Calculated properties

Formula & Case & Theory & Remark & Mean initial-state W 4f binding-energy shift (relative to the mean line inside the electrode) [eV] & Lowest initial-state W 4f binding-energy shift (relative to the mean line inside the electrode) [eV] & Highest initial-state W 4f binding-energy shift (relative to the mean line inside the electrode) [eV] \\
\hline
orthorhombic Hf0.5Zr0.5O2 MIM structure with W(001) electrodes & model's 2 W atoms bonded to eight W, one Hf and one O in the electrode in a stack & PBEsol on r2SCAN geometries & atoms' shifts narrowly missed their lab check; one small model of the interface & 0.02 & -0.09 & 0.13 \\